First-principles data

- Pd3Cu3Au2 in Pmmm: r²SCAN formation energy -0.11 eV per atom
- AgRhO3 (silver rhodium oxide) in Pmma, #51: r²SCAN volume 11.6 Å³ per atom